DFT results

Formula, Space group, Case, Method, Remark, Result
adlayer of chd on Ir(100), -, "1.86 nm² cell, chd: 1,3-cyclohexadiene", rev-vdW-DF2, not checked against measurements, average adsorption energy per adsorbate at a coverage of 0.5 nm⁻² (negative if bound) -3.01 eV; average adsorption energy per adsorbate at a coverage of 1.1 nm⁻² (negative if bound) -2.98 eV; average adsorption energy per adsorbate at a coverage of 1.6 nm⁻² (negative if bound) -2.95 eV; average adsorption energy per adsorbate at a coverage of 2.1 nm⁻² (negative if bound) -2.94 eV; average adsorption energy per adsorbate at a coverage of 2.7 nm⁻² (negative if bound) -2.85 eV
Si dangling bond (backed by two Si and one O) with added SH near the interface of SiO2 on Si0.75Ge0.25(001) strained to Si, -, "within Si₀.₇₅Ge₀.₂₅, 0.8 Å from interface no. 2", r2SCAN, "one site in one model; the site was built around H, so may be tight; a lower structure may be missing; not checked against measurements", "passivation reaction energy (negative if exothermic) exchanging atoms with orthorhombic S8 and H2 molecules (Fermi level at mid-gap of Si0.75Ge0.25) -0.13 eV; energy of passivation by H₂S with release of 1/2 H₂ (exothermic if negative), Fermi level at mid-gap of Si₀.₇₅Ge₀.₂₅ 0.15 eV"
trigonal tellurium, P3₁21, B at a substitutional site, HSE06, "an unsure finite-size correction; spin-orbit coupling matters here, and is left out; a charge may not be stable; this method missed its lab check", (3−/1−) thermodynamic transition level below the conduction band edge 0.22 eV
migration of Cu interstitials along the (112̄2) twin boundary in TaN with the WC structure, -, -, RPBE, not checked against measurements, "migration barrier E_m, [11̄00] direction 2.63 eV; migration barrier E_m, [112̄3̄] direction 0.45 eV"
gallium interstitial in amorphous TiB₂, -, "starting positions at the largest voids, after relaxation, mean over sites", RPBE on r²SCAN geometries, the same calculation in r2SCAN missed its lab check; a learned potential made the glass; other atoms move most in some hops; the glass settled further at some sites; single hops understate the barrier to diffusion, "migration barrier of the lowest-energy single hop, relative to its starting site 1.52 eV"
ordered Hf₀.₅Zr₀.₅O₂, Pc, "C at the O position, O site, 2 Hf + 2 Zr neighbours at a mean 2.19 Å, net moment 0 μB at charge +2 and 1 μB at charge +1, metastable form at charge +1", HISS + one-dimensional multiphonon theory with HSE06 coupling, "it has rearranged away from the named sites; one charge is never the lowest (negative U); from an extrapolated curve; near or past the s-wave limit, so it only shows fast capture; such values missed their lab check badly, and real capture can be far faster", "direct multiphonon-emission cross section for conduction-band electron capture at 300 K, q = +2 1.7e-13 cm²"
amorphous In-Ga-Zn oxide (In:Ga:Zn = 2:3:1), -, "O atom (neighbours Ga at 1.84 Å (which has 4 O), Ga at 1.85 Å (4 O), In at 2.25 Å (6 O); 2.57 Å from the defect) at interstitial H (charge -1; as H on metal; nearest metals Ga at 1.5 Å, Ga at 2.4 Å, Ga at 2.8 Å, Ga at 3.1 Å and Ga at 3.3 Å)", LAK ΔSCF on r²SCAN geometries, "not checked against measurements; a learned potential made the glass; usually not the lowest form at this charge; includes a lasting rearrangement of the glass; without the cell's charged background, about 0.2 eV higher per unit of positive charge", ΔE_B(O 1s) with respect to the pristine-film O average -0.20 eV
reaction Cu(cyclo[CCHCHCHCH])(P(CH3)3)* → Cu(P(CH3)3)* + cyclo[CCHCHCHCH]* on Al/Cu-terminated θ-CuAl2(101), -, -, optB88-vdW//rev-vdW-DF2, this method puts whole depositions too far uphill, "reaction energy relative to isolated adsorbed species, without coadsorbate interactions -0.50 eV"